DD-r2SCANH gives Hg substituting for Zn in Cd2ZnWO6 (P21/c) (1 in 4) a calculated widest gap near the Fermi level of 3.604 eV and a calculated gap between filled and empty levels of 3.604 eV.
SG4 gives Ti$_2$GaN MAX phase a density of states within about 0.4 eV of the Fermi level of 0.435 states/eV per atom.
r2SCAN predicts that a (10-10) slab of Ni1 P2 W1 (P6$_3$/mmc) (film thickness 5.7 Å) has a surface energy of 1.88 J/m².
HSE06 predicts that a sheet of SrHI has an electron affinity of 2.20 eV.
PBEsol gives a (10-10) slab of Co3 Zn1 (R-3m) (film thickness 5.8 Å) a surface energy of 2.33 J/m².
r2SCAN+SOC gives a (11-20) slab of Cu1 Ge1 Sr1 (P6$_3$/mmc) (film thickness 6.2 Å) a density of states within about 0.2 eV of the Fermi level of 0.668 states/eV per atom.
PBEsol gives In$_\text{Na}$ (6-fold site) in Au1 Na2 Sn3 (P6$_3$/mmc) (site fraction 1/8) a substitution energy of 0.84 eV.
PET-OMat-S (machine-learned potential) gives C1 Cr1 Mo1 (P3m1) (remark: without LO-TO splitting) a highest zone-center phonon of 653 cm⁻¹.
HSE06 predicts that a (001) slab of Ag2 In1 (I4$_1$/amd) (film thickness 12.6 Å) (remark: doubtful: it includes the strain energy of another functional's geometry) has a surface energy of 0.69 J/m².
HSE06 predicts that a (110)-oriented slab of Al5 Cu2 Ni2 Ru1 (approximately 8 Å thick, indexed in the unit cell of the ordered structure) has a calculated band gap of 0.00 eV.
r2SCAN gives Lu2 O7 Se1 V2 (P1) (near pair) (remark: doubtful) an interaction energy of the pair (negative for attraction) of -1.417 eV.
vdW-DF3-opt2 gives the (100) surface of CdHg2Zn2Te5 (I-4m2) (8.9 Å film) (remark: doubtful: it includes the strain energy of another functional's geometry) a surface energy of 0.31 J/m².
PBEsol gives Al2 As3 Ga2 P1 (Pmm2) a calculated band gap of 1.10 eV.
optB88-vdW predicts that a sheet of ε-InSe (P-6m2) (2 layers) has an ionization energy of 5.88 eV.
PET-OMat-S (machine-learned potential) gives Ag2 As2 Au1 K3 (C2/m) a shear modulus (Hill average) of 8.75 GPa, a Young's modulus (Hill average) of 23.13 GPa, a highest zone-centre vibration of the computed cell of 222.3 cm⁻¹, an energy of mixing from K3Au3As2 and K3Ag3As2 in the R-3m structure of -6.803 meV/atom, a Poisson's ratio (Hill average) of 0.322 and a longitudinal speed of sound in a polycrystal of 2.613 km/s.
PET-MAD-S 1.6 (machine-learned potential) gives the (101) surface of Ti5RhSb2 (I4/mcm) (4.6 Å film) a surface energy of 1.48 J/m².
HSE06 gives Si substituting for Ga in Cu2MnGaSe4 (I-42m) (1 in 4) a net spin moment of the cell of 17 μB and a largest spin moment on one atom of 4.357 μB.
r2SCAN gives a (110) slab of Ga1 Hf1 Sc2 (P4/mmm) (film thickness 4.5 Å) a density of states within about 0.2 eV of the Fermi level of 0.905 states/eV per atom.
As measured, UAs2 (P4/nmm) has a = 3.962, c = 8.134 Å. PBEsol predicts that UAs2 (P4/nmm) has a lattice constant a of 3.909 Å, a lattice constant c of 7.918 Å, a density of 10.64 g/cm³, a mean distance to the nearest neighbour of 2.803 Å and a shortest distance between two atoms of 2.764 Å.
optB86b-vdW gives Si1 Ti1 V1 (P4/nmm) a density of states within about 0.4 eV of the Fermi level of 0.617 states/eV per atom.
HSE12s predicts that a (10-10)-oriented slab of Mo1 Ta2 W9 (roughly 8 Å in thickness, a {211} face of the cubic parent, outermost tungsten substituted with niobium) has a work function of 3.63 eV.
r2SCAN predicts that Al$_\text{Ni}$ in Ag3 La1 Ni2 (P6/mmm) (site fraction 1/12) has a substitution energy of -0.78 eV.
LDA predicts that S10 Ti2 Zr3 (C2/m) (remark: doubtful: the gap is so narrow that the bands may be inverted) has a hole mass (harmonic mean over directions) of 0.644 m_e.
r2SCANh predicts that neutral Te$_\text{Hg}$ (next to 1 Se and 3 Te) in Cd4 Hg2 Se1 Te5 (P3m1) (cell size N$_{atoms}$ = 36) has a calculated widest gap near the Fermi level of 0.811 eV and a calculated gap between filled and empty levels of 0.811 eV.